Simulation summary

| Compound | Symmetry | System | Method | Vertical distance above the unrelaxed step edge [Å] | in-plane offset Δx from the unrelaxed step edge in the step-down direction [Å] | d_min(Cl-Al) [Å] |
|---|---|---|---|---|---|---|
| Al | Fm-3m | adsorbed atomic Cl on the (111) surface, unreconstructed, with the B step (close-packed, with a triangular microfacet), on the vicinal (332) surface with terraces 13.1 Å wide, one Cl per 8.5 Å of step, with Cl at the step, bonded to 1 Al of the terrace and 1 Al of the step's edge | DFT-PBEsol | 0.44 | 2.51 | 2.42 |